At the optB88-vdW level, intermetallic CuCo5 (space group P-62m) shows an average DOS within approximately ±0.2 eV of the Fermi level of 0.789 states/eV per atom, a spin polarization near EF of -61.48 % and a largest on-site spin moment of 1.598 Bohr magnetons. According to r2SCAN, TaNb2S2Se4 (space group P3m1) has an average DOS within approximately ±0.2 eV of the Fermi level of 0.609 states/eV per atom. At the r2SCAN level, intermetallic ZrMoZn4 (space group F-43m) ((111) biaxial strain, ε∥ = +1%, ε⊥ = 0) shows an average DOS within approximately ±0.2 eV of the Fermi level of 0.425 states/eV per atom, an E(ε) − E(0) of 3.226 meV atom⁻¹ and a half-trace of the in-plane stress tensor (compression negative) of 3.323 GPa. According to BEEF-vdW, zirconium titanium lead nitride (ZrTiPbN2) (space group Cmcm) has an average DOS within approximately ±0.2 eV of the Fermi level of 0.342 states/eV per atom.